Computed values

monoclinic HfO2, Nb–F defect pair (Nb_Hf–F_i) by hybrid DFT (HSE06) (remark: Nb_Hf–F_i can rearrange into a lower defect; the host may rearrange around F_i(0); F_i can rearrange into a lower defect) => binding energy (energy released on pairing) for neutral defects 2.79 eV